We ran PBEsol+SOC + Landauer transport on Ru at the Σ3 (111)[1-10] symmetric tilt grain boundary in bcc W (substituting for W, 5.75 solute atoms per nm²) (remark: the same calculation in r2SCAN missed its lab check on pure metals' clean boundaries; may not be converged) and found that its solute contribution to the specific grain boundary resistance is 0.84 fΩ m², its ASR (area-specific resistance) is 2.29 fΩ m², its mean probability of electron backscattering at the interface is 64.5 % and its area-normalized Landauer conductance is 0.2822 ×10¹⁵ S/m². When Ta substituting for Al at the (211) twin boundary in θ-CuAl2 (2.71 solute atoms per nm²) is calculated with LAK + Landauer transport (remark: the same calculation in r2SCAN missed its lab check on pure metals' clean boundaries; may include another fault beside the boundary; the solute changed the boundary's structure; may not be converged), the solute contribution to the specific grain boundary resistance is 0.298 fΩ m², the ASR (area-specific resistance) is 1.25 fΩ m², the mean probability of electron backscattering at the interface is 53.7 % and the area-normalized Landauer conductance is 0.4313 ×10¹⁵ S/m². We ran PBEsol+SOC + Landauer transport on Mo solute at the fcc Ir Σ3 (111)[1-10] STGB (coherent twin) (replacing Ir, 5.21 solute atoms per nm²) (remark: the same calculation in r2SCAN missed its lab check on pure metals' clean boundaries; may not be converged) and found that its solute contribution to the specific grain boundary resistance is 0.287 fΩ m², its ASR (area-specific resistance) is 0.424 fΩ m², its mean probability of electron backscattering at the interface is 43.5 % and its area-normalized Landauer conductance is 1.026 ×10¹⁵ S/m². We ran PBEsol + Landauer transport on Ta-doped Σ27 (115)[1-10] symmetric tilt grain boundary in fcc Cu (replacing Cu, 3.01 solute atoms per nm²) (remark: the same calculation in r2SCAN missed its lab check on pure metals' clean boundaries; may depend on the cell's size; may not be converged) and found that its solute contribution to the specific grain boundary resistance is 0.335 fΩ m², its ASR (area-specific resistance) is 0.457 fΩ m², its mean probability of electron backscattering at the interface is 34.1 % and its area-normalized Landauer conductance is 0.7464 ×10¹⁵ S/m².